Simulation summary

a-InGaZnO4 (cooling rate 270 K/ps), In atom (bonded to 6 O at 2.05 to 2.28 Å), defect-free, melt-quenched sample 4
functional: r2SCAN with semicore states
remark: such values missed their lab check, which had only other elements; a learned potential made the glass
¹¹⁵In NMR quadrupolar coupling parameter C_Q: -263 MHz

a-In-Ga-O (cation ratio In:Ga = 3:1), In atom (bonded to 5 O; 2.52 Å from the defect) at interstitial H (charge -1; as a hydroxyl; nearest metals In at 2.4 Å, In at 2.5 Å, In at 2.6 Å, Ga at 2.9 Å and In at 2.9 Å)
functional: HSE06 on r2SCAN geometries
remark: such values missed their lab check, which had only other elements; a learned potential made the glass; it may ionize in a larger cell; metals trap two of the electrons, and in HSE06 such forms are almost never as stable as charge +1
¹¹⁵In NMR quadrupolar coupling parameter C_Q: -119 MHz